When an extra Pt atom in hydrogenated amorphous silicon carbonitride (SiCN:H) with 39% H (charge 0, mean over cells' lowest sites) is calculated with r²SCAN (remark: the glass is a bond-switching model), the Bader charge of Pt is -0.79 e and the M<sub>tot</sub> is 0.0 Bohr magnetons.
When a Pt atom occupying an O lattice site in IrO<sub>2</sub> (iridium oxide) [P4<sub>2</sub>/mnm] is calculated with r²SCAN, the Bader charge on Pt is 0.20 e, the μ(Pt) is 0 Bohr magnetons, the defect relaxation volume is 12.8 Å3, the shortest Pt-Ir interatomic distance is 2.27 Å and the shortest Pt-O interatomic distance is 2.35 Å.